[r2SCAN meta-GGA] LuPtAl2 (space group Cmcm): net magnetic moment = 0.00 μB per atom
[DD-r²SCANH with spin-orbit coupling] Ba2TaO3N (space group I4mm): excess of the least direct gap over the band gap by DD-r2SCANH = 0.67 eV
[r²SCAN+rVV10] Cs3MnAs2 (space group Ibam): net magnetic moment = 0.67 μB per atom
[DFT (PBE)] RhPtZn2 (space group Fm-3m): volume = 14.1 Å³ per atom